InGaAsSb in Cm, neutral In-on-Ga antisite (site 1 of 3), 36-atom cell, from the pure elements
functional: r²SCAN+rVV10
formation enthalpy: 0.1 eV

Sr₄AlGaTe₈ in Pm, #6
functional: PET-OMAD-S (machine-learned potential)
arithmetic mean of the Voigt and Reuss shear moduli: 14.59 GPa
E_Hill: 37.37 GPa
max. Γ phonon freq. (computed cell): 340.9 cm^-1
ΔE_mix vs. P21/m Sr₂GaTe₄ and P21/m Sr₂AlTe₄: 0.025 meV per atom
VRH Poisson's ratio: 0.280
isotropic aggregate VP: 2.980 km/s

perovskite SrHfS3 in Pnma, (100) surface, 10.6 Å film
functional: vdW-DF3-opt1
electron affinity: 4.6 eV

Pt₅S₄Se₃Te₃ in P1, #1, neutral platinum vacancy defect (VPt) (next to 2 S, 2 Se and 2 Te), 30-atom cell, from the pure elements
functional: PET-MAD-S 1.6 (machine-learned potential)
remark: doubtful: it includes the strain energy of another functional's geometry
formation enthalpy: 2.0 eV

ThCr2Si2-type BaRh₂As₂ (101) in I4/mmm, #139, 11.5 Å film
functional: r²SCAN
density of states within about 0.2 eV of the Fermi energy: 0.469 states/eV per atom

Sr₂BaCa₃N₂Sb₂ in Fmmm, #69
functional: DFT-LDA
formation enthalpy: -1.2 eV/atom

AgGa6Sn in P4/mmm, Mg substituting for Ag, 1 in 4
functional: HSE
density of states within about 0.4 eV of the Fermi energy: 0.318 states/eV per atom

TaW₃Se₈ in Pmm2, #25, neutral tantalum on the tungsten site (TaW) (site 3 of 3), 24-atom cell
functional: r²SCAN+D3(BJ)
average nearest-neighbor outward relaxation at the defect site: 0.025 Å
greatest distance moved by any host atom: 0.027 Å

VMoN2 in P-6m2, Ta substituting for V, 1 in 9
functional: PET-OMat-S (machine-learned potential)
ΔE_sub: 0.4 eV

Ca2Cu4SiGe in P-3m1
functional: GGA-PBEsol
elastic stiffness c33: 96.32 GPa
elastic stiffness c44: 23.04 GPa
VRH Poisson's ratio: 0.258
isotropic aggregate VP: 4.910 km/s
speed of sound (shear waves, polycrystal): 2.805 km/s
Debye temperature from elastic constants: 356.2 K

V₂Ir₉Ni in P4/mmm, #123, neutral iridium vacancy defect (Va_Ir) (site 2 of 4), 48-atom cell, from the pure elements
functional: GGA-PBEsol
formation enthalpy: 3.1 eV

RbHg2InTe4 in I222, (010) surface, 4.4 Å film
functional: GGA-PBEsol
valence band maximum below the vacuum level: 5.4 eV

Ag₂AuVS₄ in I4̄2m, #121, neutral vanadium on the gold site, 32-atom cell, from the pure elements
functional: GGA-PBEsol
formation enthalpy: -0.9 eV

In5Ga3Te4Se4 in Cm
functional: PET-MAD-S 1.6+D3(BJ) (machine-learned potential)
formation enthalpy: -0.5 eV/atom

Rh₄CuAg₄ in Imm2, #44
functional: r²SCAN
average distance between Ag and its 12 nearest neighbours: 2.783 Å

SrSn5 in Immm, (010) surface, 10.4 Å film
functional: r²SCAN
remark: doubtful
density of states within about 0.2 eV of the Fermi energy: 0.506 states/eV per atom

HfZr₂Ru₃Ge₂Si in Amm2, #38
functional: HISS
remark: doubtful: the cell and its end members may not have kept one structure
ΔE_mix vs. P6̄2m Hf₃Ru₃Ge₂Si and P6̄2m Zr₃Ru₃Ge₂Si: -0.124 meV per atom

Ag₅Cu₂ (112̄0) in R3̄m, #166, 5.6 Å film
functional: AM05
computed VBM–CBM gap: 0.0 eV

FrNa₂AsS₄ (100) in I4̄2m, #121, 10.8 Å film
functional: GGA-PBEsol
computed VBM–CBM gap: 2.0 eV

WMo₂Se₂Te₄ in P6̄m2, #187, vanadium-for-tungsten substitution, 1 in 4
functional: HSE
remark: doubtful: it includes the strain energy of another functional's geometry
ΔE_sub: -0.4 eV

Ga₃P₂As in P3m1, #156, silicon-for-gallium substitution (SiGa) (site 4 of 6), 1 in 18
functional: HSE
remark: doubtful: it includes the strain energy of another functional's geometry
ΔE_sub: 1.9 eV

PbMn2Br6 in C2/m, sheet, 1 layer
functional: HSE06+D3(BJ)
electron affinity: 3.2 eV

Ti₈C₃P₂N₃ in P3̄m1, #164, arsenic-for-phosphorus substitution (AsP), 25% As
functional: r²SCAN
density of states within about 0.4 eV of the Fermi energy: 0.334 states/eV per atom

TiVSnS₆ in R3, #146, 2D form, 1 layer
functional: r²SCAN+D3(BJ)
cleaving energy: 0.4 J/m2

La6InGe2 in P-62m
functional: HSE
computed VBM–CBM gap: 0.0 eV

europium (101̄1) in P6₃/mmc, #194, 11.6 Å film
functional: r²SCAN
remark: doubtful: it includes the strain energy of another functional's geometry
surface energy per unit area: 0.6 J/m2

ordered Sn₀.₆Ge₀.₄ in Imm2, #44
functional: GGA-PBEsol
average volume per atom: 30 Å³/atom

LuBi₂O₄At in P4/mmm, #123
functional: BLYP
computed widest band gap in the vicinity of the Fermi level: 0.614 eV
computed energy of the lowest unoccupied state relative to the highest occupied state: 0.614 eV

ZrTi2Sn2Se10, sheet
functional: r²SCAN
electron affinity: 5.4 eV

Pt4Ag2SeS5 in Cm
functional: TPSS
remark: doubtful: it includes the strain energy of another functional's geometry
formation enthalpy: -0.2 eV/atom

H2NiC2N4 in Pnnm
functional: TPSS
largest local spin magnetic moment μ_spin: 1.533 μB

HfPt2Se3Te3 in Cm, S substituting for Te (site 3 of 3), 1 in 12
functional: B3PW91
remark: doubtful: the cells may differ in a second way, such as a distortion that only some of them made, so their differences needn't come from the stated change
computed widest band gap in the vicinity of the Fermi level: 0.913 eV
computed energy of the lowest unoccupied state relative to the highest occupied state: 0.913 eV